modified-fluorite O₂Ru was studied in r2SCAN, where its modulus of rigidity (G) equals 159.1 GPa and its Young's modulus E equals 398 GPa.